First-principles data

| formula | symmetry | method | calculated GLLB-SC band gap [eV] |
|---|---|---|---|
| CuHgTeI | No. 51 | GLLB-SC | 1.82 |